{"formula": "Ir(111) [Fm-3m] on a CdS(10-10) [P63mc] substrate", "xc": "r2SCAN+rVV10", "shortest distance across the interface [angstrom]": 2.38, "interface dipole [eV]": 0.81}